DFT results

Ru (0001), bare, reaction RuO4 → RuO3* + O* at a full inhibitor layer of hexafluoroacetylacetone (enol) (bound by Hhfac → C5HO2F6* + ½ H2; 2.5 per nm²), lateral cell area 1.57 nm², under 10 Pa of gas
functional: transition-state theory on r2SCAN+rVV10
remark: not checked against measurements; from a constrained structure, not a true saddle; the rate leaves out the wait in a deeper state, so may be far too fast; the top may be a constrained point on the way into the layer; with estimated vibrations
activation energy of the reaction from the adsorbed state, from the local Arrhenius slope at 250 °C: 0.63 eV
base-10 logarithm of the Arrhenius A factor for reaction from the adsorbed precursor state in s⁻¹ at 250 °C: 12.1
common logarithm of the forward reaction rate coefficient (per second, from the adsorbed state) at 250 °C: 6.0
lg of the reactive collision probability at the surface at 250 °C: -6.7

gaseous (1,5-cyclooctadiene)(ethylcyclopentadienyl)iridium (Ir(EtCp)(cod)), C atom (bonded to H, 2 C and Ir; C-C 1.43 Å, C-Ir 2.24 Å; one of 2 alike), one molecule in free space
functional: r2SCAN+rVV10
C–H bond length: 1.08 Å

WC (No. 187), freestanding 1.28-nm-thick (0001)-oriented thin film, 9-atomic-layer slab, W termination on both surfaces, 300 K, current ∥ [11-20]
functional: RPBE on rescaled r2SCAN geometries
remark: not checked against measurements
ballistic Landauer conductance per width: 6.66 G₀/nm
Sharvin conductance per unit cross section G_Sh/A: 0.401 ×10¹⁵ S/m²
ballistic conductance per unit area relative to bulk: 1.46
electrical conductivity normalized to the bulk value for the same constant relaxation time: 1.48

surface-bound CH3Cl on silicon-terminated CoSi2(111)
functional: RPBE//rev-vdW-DF2
remark: the same calculation in rev-vdW-DF2 missed its lab check
adsorption energy (negative values indicate binding): 0.11 eV
ΔE_f (vs. CH4(g), HCl(g), H2(g)): 1.05 eV